Simulation summary

Task: estimate the r2SCAN on r2SCAN+rVV10 geometries result for a surface Cu atom (bonded to 8 Cu, and to C of the adsorbate; level with the adsorbate-free surface's top heavy atom; one of 4 alike) beside reacted W(CO)6 (split into C5O5W (on Cu) and CO (on Cu)) on pristine Cu(100) (coverage = 0.99/nm2) (remark: other products may be lower).
Answer: Bader charge on Cu in the ground state 0.12 e and final-state Bader charge of Cu, including the core-hole charge 0.58 e